DFT results

crystal  space group  system  functional  remark  result
monoclinic ZnWO$_4$ (zinc tungsten oxide)  P2/c  O-site F (F$_{\mathrm{O}}$), on the 4g position, fractional coordinates 0.28, 0.39, 0.06  r²SCAN with HSE06 band edges  further charges may be stable  emission FWHM at 300 K for hole capture in charge state 0 0.62 eV
monoclinic Li$_4$SeO$_5$  C2/c  Li-site Mg (Mg$_{\mathrm{Li}}$), Wyck. 8f, x/a = 0.2, y/b = 0.34, z/c = 0.15  r²SCAN with HSE06 band edges  -  emission FWHM at 300 K for hole capture in charge state 0 0.88 eV
orthorhombic Nb$_2$Mg$_3$O$_8$  Cmce  Mg-site Li (Li$_{\mathrm{Mg}}$), 8e (0.25, 0.13, 0.25)  r²SCAN with HSE06 band edges  further charges may be stable  PL band width W(300 K) for electron capture by the 0 state 0.73 eV
cubic TiTlLi$_3$S$_4$  P$\bar{4}$3m  Ti-site Nb (Nb$_{\mathrm{Ti}}$)  r²SCAN+rVV10 with HSE06 band edges  -  emission FWHM at 300 K for hole capture in charge state 0 0.38 eV